Computed values

the Pd-Au compound PdAu3 (space group I4/mmm) was studied in PET-OMat-S (machine-learned potential), where its energy relative to the Pmm2 phase equals -30.70 meV per atom.